We ran r²SCAN+rVV10 on YO2H2I (space group P21/m, no. 11) and found that its hole DOS mass mdh is 1.2 m₀, its effective density of states in the valence band at room temperature is 3.5e+19 per cm³ and its energy spacing of the two uppermost valence bands is 0.25 eV.
When C16H14O6Zn (space group P21, no. 4) is calculated with r²SCAN+rVV10, the hole DOS mass mdh is 8.5 m₀, the effective density of states in the valence band at room temperature is 6.2e+20 per cm³ and the energy spacing of the two uppermost valence bands is 0.00 eV.
When MnC10O2N8H8 (space group P-1, no. 2) is calculated with r²SCAN+rVV10, the hole DOS mass mdh is 10 m₀, the effective density of states in the valence band at room temperature is 8.5e+20 per cm³ and the E(VB) − E(VB−1) in the spin channel of the valence-band maximum is 0.00 eV.
We ran r²SCAN+rVV10 on Ge3F8 (space group P21/c, no. 14) and found that its hole DOS mass mdh is 4.5 m₀, its effective density of states in the valence band at room temperature is 2.4e+20 per cm³ and its energy spacing of the two uppermost valence bands is 0.02 eV.